Computed values

Hf2Si [I4/mcm] (averaged over orientations, single crystal with fully diffuse surfaces) was studied in PBEsol + a Boltzmann size-effect model (remark: not checked against measurements; its bulk resistivity comes from a calculation that missed its lab check), where its 295 K resistivity of a 5 nm-thick film equals 50.1 uOhm cm, its 295 K resistivity of a 10 nm-thick film equals 38.4 uOhm cm, its 295 K resistivity of a 20 nm-thick film equals 32.2 uOhm cm and its 295 K resistivity of a 50 nm-thick film equals 28.5 uOhm cm. Within r2SCAN-D4//ωB97X-D3(BJ), the gas-phase dissociative ionization e⁻ + AuMe2 → AuMe⁺ + CH3 + 2 e⁻ (remark: not checked against measurements) is found to have a 0 K thermochemical threshold energy of 10.61 eV. ferroelectric orthorhombic (Pca2_1) Hf0.5Zr0.5O2(001) sandwiched between short-circuited Si-terminated CoSi2(001) electrodes (abrupt-interface monodomain model, ordered alloy, film thickness of 10 cation sheets, CoSi2 in the fluorite structure epitaxially strained to the film, P vs. cubic fluorite) was studied in r2SCAN+rVV10 (remark: not checked against measurements; the electrode is strained by up to 5.1%), where its out-of-plane electric field in the film (negative when opposite to the polarization) equals -0.2 MV/cm. an O vacancy near the interface of SiO2 on the polar faces of 4H-SiC (5.2 Å into the amorphous SiO2 from interface 1, the Si face, (0001), of 4H-SiC against SiO2, total charge 0, reaction: Si-Si + HF → Si-F + H-Si) was studied in r2SCAN+rVV10 + transition-state theory with a kT/h prefactor (remark: one path at one site in one model; not checked against measurements), where its log10(kf/s⁻¹) with zero-point energy correction at 125 °C equals -3.8, its log10(kf/s⁻¹) with zero-point energy correction at 400 °C equals 3.3, its log10(k_reverse [s⁻¹]) at 125 °C, incl. ZPE equals -33.3 and its log10(k_reverse [s⁻¹]) at 400 °C, incl. ZPE equals -14.2. Within r2SCAN on r2SCAN+rVV10 geometries, a surface Ir atom (bonded to H and 9 Ir; 0.1 Å above the adsorbate-free surface's top heavy atom) beside the adsorbed product of the step H2O → OH* + H* (H2O dissociates at a bond to H) on bare Ir(111) (coverage 0.98 per nm²) (remark: the product may have lower forms) is found to have a Bader effective charge of iridium in the ground state of -0.03 e and a Bader charge on core-ionised Ir, counting the hole's positive charge of -0.21 e. Within DFT-r2SCAN, an O atom (bonded to 1 In and 3 Zn; 3.16 Å from the defect) at an O vacancy (charge +2; the missing O was bonded to 1 In, 1 Ga and 2 Zn; nearest metals Zn at 1.8 Å, In at 2.1 Å, Zn at 2.5 Å, Ga at 2.7 Å and Zn at 3.1 Å) in amorphous In-Ga-Zn oxide (In:Ga:Zn = 2:1:3) (remark: not checked against measurements; a learned potential made the glass; includes a lasting rearrangement of the glass; without the cell's charged background, about 0.2 eV higher per unit of positive charge; with the core hole its sign may differ) is found to have an initial-state O 1s core-level shift (CLS) from the mean O binding energy in the defect-free film of -0.06 eV and an initial-state contribution to the O 1s binding energy shift, referenced to the same atom with no defect present of 0.40 eV. An In atom (neighbours O at 2.06, 2.08, 2.12, 2.27 and 2.50 Å; nearest metal In at 3.19 Å; 2.26 Å from the defect) at an O vacancy (charge +1; the missing O was bonded to 3 In and 1 Zn; nearest metals In at 2.0 Å, In at 2.3 Å, Zn at 2.4 Å, In at 2.4 Å and Zn at 3.2 Å) in amorphous 4:1:1 indium-gallium-zinc oxide was studied in LAK on r2SCAN geometries (remark: not checked against measurements; a learned potential made the glass; it may ionize in a larger cell; the isotropic part lacks core polarization; this form is never the stable one in HSE06), where its ¹¹⁵In Fermi contact hyperfine coupling equals 317 MHz, its smallest-magnitude eigenvalue of the In-115 hyperfine matrix equals 306 MHz, its ¹¹⁵In hyperfine coupling tensor principal component (intermediate in magnitude) equals 308 MHz and its strongest principal hyperfine coupling to the indium-115 nucleus equals 338 MHz. The reaction Si (adatom) + Ge (top layer) → Si (top layer) + Ge (adatom) (an adatom's exchange into the top layer) on clean Si(001)-2×1, with its top layer of Ge (2.36 nm² cell) was studied in r2SCAN+rVV10, where its change in activation barrier due to zero-point energy equals -0.01 eV and its zero-point correction to ΔE_rxn equals 0.00 eV. Within r2SCAN+rVV10, the band of the bend of SiH bonded to three Si (the higher in wavenumber of 2 such; one mode per cell) at the reacting site after the step BH3(g) → BH2* + H* (at the two atoms of one dimer (bare Si and bare Si)) on clean (2 × 1) Si(001) surface (2.4 nm² surface cell) (remark: not checked against measurements; this method's intensities are noisy on Si and Ge, and weak ones by twofold or more; the product may have lower forms) is found to have a per-cell infrared absorption intensity for light polarized normal to the surface of 0.2 km/mol. An O atom (neighbours Ga at 1.83 Å (which has 4 O), Ga at 1.85 Å (4 O), Zn at 1.94 Å (5 O); 2.35 Å from the defect) at interstitial H (charge -1; as H on metal; nearest metals Zn at 1.6 Å, In at 2.1 Å, Ga at 2.4 Å, Ga at 3.1 Å and Ga at 3.2 Å) in amorphous 1:3:2 indium-gallium-zinc oxide was studied in DFT-r2SCAN (remark: not checked against measurements; a learned potential made the glass; usually not the lowest form at this charge; includes a lasting rearrangement of the glass; without the cell's charged background, about 0.2 eV higher per unit of positive charge; with the core hole its sign may differ), where its initial-state O 1s core-level shift (CLS) from the mean O binding energy in the defect-free film equals -0.33 eV and its initial-state contribution to the O 1s binding energy shift, referenced to the same atom with no defect present equals -0.76 eV. solid-phase Mo(C6H6)(CO)3 (2 formula units per primitive cell of the P21/m molecular crystal) was studied in r2SCAN+rVV10//rev-vdW-DF2 (remark: the same calculation in rev-vdW-DF2 missed its lab check on differences between like compounds; melting and decomposition are ignored; a very soft mode may overstate the entropy and pressure), where its log10 VP (Pa, 25 °C) equals -4.3, its log10 VP (Pa, 75 °C) equals -1.5, its log10 VP (Pa, 125 °C) equals 0.6, its log10 VP (Pa, 175 °C) equals 2.3 and its sublimation temperature T_sub at a vapour pressure of 1 mmHg equals 444 K. Within scalar-relativistic Hartree-Fock, an isolated pair of neutral Al and As atoms (lowest electronic state found, relative to the separate atoms) (remark: not checked against measurements) is found to have a two-body interaction energy at 1.1 Å separation of 48.43 eV, a two-body interaction energy at 1.2 Å separation of 33.44 eV, a two-body interaction energy at 1.3 Å separation of 23.14 eV, a two-body interaction energy at 1.4 Å separation of 15.81 eV, a two-body interaction energy at 1.5 Å separation of 10.58 eV and a two-body interaction energy at 1.6 Å separation of 6.914 eV. An In atom (bonded to 6 O; 3.83 Å from the defect) at an O vacancy (charge 0; the missing O was bonded to 2 In, 1 Ga and 1 Zn; nearest metals Ga at 1.6 Å, Zn at 1.7 Å, In at 2.5 Å, In at 3.2 Å and Ga at 3.8 Å) in InGaZnO4 in a low-density amorphous state at 5.24 g/cm³ was studied in DFT-r2SCAN (remark: not checked against measurements; a learned potential made the glass; with the core hole its sign may differ), where its initial-state In 1s core-level shift (CLS) from the mean In binding energy in the defect-free film equals 0.06 eV and its initial-state contribution to the In 1s binding energy shift, referenced to the same atom with no defect present equals 0.12 eV. the conversion of Zn(OH)(OZn(OH)(H2O)2)(H2O)2 into Zn(OH)(NH2)(H2O)2 and Zn(OH)2(H2O)2 by reaction with NH3 in water (1 M in pure H2O, no dissociation, no explicit solvent waters) was studied in ωB97M-V/C-PCM//B3LYP-D4 (remark: checked against only a few measurements), where its ΔrG(25 °C) equals 51.1 kJ/mol. Within dielectric-dependent range-separated hybrid r2SCAN, substitutional O2 on the S site in freestanding single-layer 1T-HfS2 (remark: a shallow level, mostly set by the cell's size; depends on the cell's size; one charge is never the lowest in HSE06 (negative U); such values missed their lab check) is found to have a trap level Et − Ev (-/2-) of 1.07 eV, a trap depth Ec − Et (-/2-) of 1.99 eV and a (-1/-2) charge transition level relative to the vacuum level of -6.43 eV. an isolated pair of neutral He and Te atoms (lowest electronic state found, classical scattering by the repulsive part of the potential, by centre-of-mass energy) was studied in scalar-relativistic MP2 (remark: not checked against measurements), where its MTCS at 100 eV equals 1.81 Å², its MTCS at 300 eV equals 0.916 Å², its MTCS at 1000 eV equals 0.369 Å² and its MTCS at 3000 eV equals 0.138 Å².